First-principles data

formula  symmetry  system  theory  net moment [μB/atom]
monoclinic TiMn2Te6  C2/m  +1.5% shear strain between [010] and [001]  rev-vdW-DF2  0.54
orthorhombic Gd4PtHg2Ga  Pmmm  -  PBEsol  3.56
monoclinic Mo2NbTe6  C2/m  on the lattice of Mo2VTe6  optB88-vdW  0.02
cubic Co3Si  Pm-3m  -  r2SCAN  1.13